crystal; space group; case; theory; remark; a_iso(⁴⁵Sc) [MHz]; axial anisotropic part b of the scandium-45 hyperfine tensor (A∥ = a + 2b) [MHz]
4H-carborundum; P6₃mc, No. 186; complex formed by Sc substituting for Si and Cl substituting for C (Sc_Si–Cl_C), 4H polytype, charge -1, spin 1/2, on the hexagonal site of C and the quasi-cubic site of Si, about C1 symmetry, nucleus: Sc with 3 C at 2.06 to 2.14 Å and 1 Cl at 2.33 Å, part of the defect, 3.7 Å from the atom with the most spin; DD-PBE0 on HSE06 geometries; transition-metal guests' couplings missed their lab check; -0.03; 0.71
monoclinic hafnium dioxide; -; complex formed by an O monovacancy and Sc substituting for Hf (V_O–Sc_Hf), charge +2, spin 1/2, on the O site with 3 Hf at a mean 2.08 Å, about C1 symmetry, nucleus: Sc with 6 O at 2.04 to 2.17 Å, part of the defect, 2.17 Å from the atom with the most spin; DD-PBE0 on HSE06 geometries; transition-metal guests' couplings missed their lab check; -12.3; 1.68
wurtzite AlN; P63mc; Sc on Al's site next to interstitial N, charge 0, spin 1/2, about Cs symmetry, nucleus: Sc with 6 N at 2.03 to 2.78 Å, part of the defect, 2.08 Å from the atom with the most spin; r²SCAN on HSE06 geometries; transition-metal guests' couplings missed their lab check; -15.6; 0.72
gallium(III) nitride; -; complex formed by interstitial F and Sc substituting for Ga (Fᵢ–Sc_Ga), charge 0, spin 1/2, about Cs symmetry, nucleus: Sc with 1 F at 1.94 Å and 4 N at 2.04 to 2.46 Å, part of the defect, 3.12 Å from the atom with the most spin; DFT-HSE06; "transition-metal guests' couplings missed their lab check; this charge is never the stable one"; -7.87; 0.69